First-principles data

Formula; Symmetry; Case; Method; Remark; Result
ZnO; -; phosphorus replacing oxygen (P(O)), charge 0, spin 1/2, about C1 symmetry, nucleus: Zn with 3 O at 1.94 to 1.97 Å and 1 P at 2.27 Å, 2.27 Å from the atom with the most spin; HSE; the isotropic part lacks core polarization; "isotropic hyperfine coupling constant of ⁶⁷Zn 16.3 MHz; axial hyperfine parameter b(⁶⁷Zn) (where A∥ = a + 2b) 5.74 MHz"
4H-SiC; -; carbon–hydrogen defect pair (C(i)–H(i)), 4H polytype, charge 0, Cs symmetry, local vibrational mode: the 4th highest of 7, a bend or wag of H across its bond to C; r²SCAN; -; harmonic vibrational frequency shift on substituting ¹³C for the defect's ¹²C -3.7 cm^-1
Si(001)-(2×1), bare except at the reaction site; -; "reaction In(CH3)2* → InCH3* + CH3* (decomposition of an adsorbed fragment; the group's CH3 moves to a surface Si atom that is three or more bonds from its site, and its In atom bonds to a surface Si atom that is two bonds from its site) at the two atoms of one dimer (Si-In(CH3)2 and Si-CH3), periodic surface cell, 2.36 nm²"; rev-vdW-DF2//r2SCAN+rVV10; "r2SCAN+rVV10 missed its lab check on barriers; the path was followed in a higher electronic state; the surface rearranged as it relaxed"; "activation energy 0.24 eV; activation energy of the reverse reaction 1.45 eV"
dried amorphous SiO2, with strained, exposed Si and 1.4 free OH per nm²; -; "Al atom (in C5H13AlO; bonded to 2 C and O, and to O of the surface) of reacted AlMe2(OiPr) (inserted into a surface Si-O bond), coverage 0.69 per nm²"; r2SCAN on r2SCAN+rVV10 geometries; "one small patch, and a learned potential made the glass; the surface is metastable, as it has a lower form; other products may be lower"; "initial-state Bader charge of Al (no core hole) 2.37 e; QTAIM charge of Al in the presence of the core hole, including the hole's charge 2.59 e; increase in the adsorbate's Bader electron population with the core hole (an overestimate of the charge transfer) 0.19"
gas-phase dissociation GaCl3(NCMe) → GaCl2(NCMe) + Cl; -; NCMe: acetonitrile; r2SCAN-D4//ωB97X-D3(BJ); not checked against measurements; bond cleavage energy at 0 K 4.37 eV
copper (111) (clean starting surface, added fluorine coverage 1.5 nm⁻²); -; recoil ejection of Cu from the surface, kick along the outward normal to the Cu atom, which has 9 Cu-Cu and 1 Cu-F bonds to the surface and lies 1.40 Å below the highest atom, 0.66 nm² cell at 0 K, one trajectory after a recoil of 5.706 eV; r2SCAN molecular dynamics; may be off, as the trajectory didn't conserve energy well; "restoring force F acting on the recoiling Cu atom at 13.99 fs 1.74 eV/Å; restoring force F acting on the recoiling Cu atom at 25.69 fs 1.51 eV/Å; restoring force F acting on the recoiling Cu atom at 40.74 fs 1.30 eV/Å; restoring force F acting on the recoiling Cu atom at 57.29 fs 1.62 eV/Å; restoring force F acting on the recoiling Cu atom at 76.2 fs 1.55 eV/Å; restoring force F acting on the recoiling Cu atom at 95.81 fs 1.12 eV/Å"
Ru/Si-terminated CsCl-structured RuSi(110) with adsorbed cyclo[C(CH2CH3)(SiCl3)CHCHCHCH]; -; -; optB88-vdW//rev-vdW-DF2; the same calculation in rev-vdW-DF2 missed its lab check on binding energies; "Gibbs adsorption energy within the harmonic approximation at 200 °C and 10 Pa 0.59 eV; Gibbs adsorption energy within the harmonic approximation at 300 °C and 10 Pa 0.90 eV; Gibbs adsorption energy within the harmonic approximation at 400 °C and 10 Pa 1.21 eV"
amorphous Al2O3 with 7.2 F per nm²; -; Zr atom (bonded to 4 Cl, and to F and O of the surface) of intact adsorbed ZrCl4, coverage 0.90 per nm²; PBEsol ΔSCF on r2SCAN+rVV10 geometries; "not checked against measurements; one small patch, and a learned potential made the glass; the surface is metastable, as it has a lower form; a bond of the surface opens; less sure for a transition metal in a compound"; XPS chemical shift of Zr 3d5/2 vs. Zr bonded to 4 Cl in ZrCl4(g) -0.59 eV
gas-phase reaction [Cu(OAc)]2 → 2 Cu(OAc); -; -; a collision-limit estimate on ωB97M-V//PBE0-D3(BJ); "not checked against measurements; unsure, as CCSD(T) disagrees"; "log₁₀ of the upper-bound high-pressure-limit rate coefficient in s⁻¹ at 200 °C -18.6; log₁₀ of the upper-bound high-pressure-limit rate coefficient in s⁻¹ at 300 °C -11.8; log₁₀ of the upper-bound high-pressure-limit rate coefficient in s⁻¹ at 400 °C -7.1"
Co at the coincidence-site-lattice (CSL) interface of Cu(111) and trigonal Ta2N(0001) with Ta termination; -; area per solute 0.72 nm², supercell with 13:9 surface cells, rotation angle 13.9°, in-plane strains in Ta2N of -1.2% and -1.2%; r²SCAN; "not checked against measurements; an idealized interface, with no sites tried inside the Ta2N; the conductor would break within itself first"; free-surface segregation energy of a solute from a substitutional site in bulk Cu to the Cu fracture surface (negative if bound) 0.01 eV
gaseous ZnCl(OSiH3); -; name: chloro(siloxo)zinc; ωB97M-V//ωB97X-D3(BJ); not checked against measurements; "vertical IE 10.89 eV; IP_ad 10.34 eV; E(neutral) − E(anion) with both at the neutral equilibrium geometry 0.11 eV; adiabatic electron affinity Eea 1.02 eV; vertical photodetachment energy of the anion 2.47 eV"
O-loss channel forming AsF2⁻ in DEA to gaseous AsOF2; -; -; CCSD(T)//ωB97X-D3(BJ); not checked against measurements; thermochemical reaction threshold ΔE(0 K) 2.25 eV
perovskite phase of SrZrO3; -; single-domain (001) film, 0% biaxial epitaxial strain, Pnma, apc ≤ bpc, at 0 K and constant strain; r2SCAN+rVV10 with PBEsol's Born charges and ε∞; not checked against measurements; "average static dielectric constant 34.6; out-of-plane static dielectric constant 33.5; εa(0) 33.2; static κ along the b axis 37.0; static relative permittivity along the c axis 33.5"
ordered Ga0.125Al0.875N; Cm; beryllium replacing gallium (Be(Ga)), chemically ordered alloy; r2SCAN with HSE06 band edges + a polaron self-interaction correction; "the host's gap may be too narrow; this method missed its lab check"; "(0/1−) CTL above the VBM 1.23 eV; (0/1−) CTL below the CBM 4.00 eV"
F on O's site in amorphous In-Zn oxide (In:Zn = 1:3); -; at an O site originally bonded to In at 2.08 Å, In at 2.11 Å, Zn at 2.15 Å, In at 2.35 Å; DD-PBE0; "a learned potential made the glass; not checked against measurements; one site in one model"; (1+/1−) CTL below the CBM -1.47 eV
adlayer of NiCp on Ni/Si-terminated NiSi(111); -; cell cross-section 1.54 nm^2; rev-vdW-DF2; "at best metastable in rev-vdW-DF2; a forced packing, past saturation; lies above a mixture of thinner and denser layers in rev-vdW-DF2"; "work function Φ at 4.5 nm⁻² 4.46 eV; mean Bader charge per adsorbate at 4.5 per nm² -0.36 e"